Simulation summary

With r²SCAN, we obtain for the Ti-Ta-Re compound TiTaRe (space group I4mm) a volume of 16.2 Å³/atom.
Calculations on Ba3As4O12Br2 (space group P-3) with r2SCAN+rVV10 yield a formation energy of -2.04 eV/atom.
Calculations on chromium niobium oxide (Cr3NbO8) (space group P21/c) with r2SCAN+U yield a formation energy of -2.40 eV/atom.
With HSE, we obtain for Tl2BaCa(PO4)2 (space group P-3m1) a volume of 15.2 Å³/atom.